DFT results

[PBEsol ΔSCF on r2SCAN+rVV10 geometries] (001)-oriented anatase TiO2 after surface hydroxylation (4.7 × 10¹⁴ terminal OH groups/cm²), surface Ti atom (bonded to 6 O; 1.5 Å below the adsorbate-free surface's top heavy atom) beside intact adsorbed SiF4, adsorption density 0.78 nm⁻² (remark: its lab check passed, but had no case like this; the real surface's full reconstruction is left out; its calibration, in a metal, may not carry over; less sure for a transition metal in a compound): Ti 2p3/2 BE (vs. E_vac of the adsorbate-free surface, one-point calibration to experiment) = 463.00 eV